We ran CHGNet 0.3.0 (machine-learned potential) on an isolated sheet of WMoTe<sub>2</sub>S<sub>2</sub> and found that its alloy formation energy referenced to the corresponding WMoS<sub>4</sub> and WMoTe<sub>4</sub> sheets is 28.02 meV per atom.

When a sheet of WMoTeS3 is calculated with HSE06 (remark: doubtful: it includes the strain energy of another functional's geometry), the alloy formation energy referenced to the corresponding WMoS<sub>4</sub> and WMoTe<sub>4</sub> sheets is 22.66 meV per atom.